With r²SCAN, we obtain for L12 Rh3Ti (remark: doubtful: it includes the strain energy of another functional's geometry) a ΔEf of -0.66 eV per atom.
Calculations on MoN3Ta2 (#143) with MACE-MPA-0 (machine-learned potential) yield a second-order elastic constant C44 of 77.95 GPa, a Hill-averaged Poisson ratio of 0.373, a polycrystalline longitudinal sound velocity of 5.212 km s⁻¹, a transverse wave speed cT in a polycrystalline solid of 2.348 km s⁻¹ and a Debye temperature (elastic) of 353.1 K.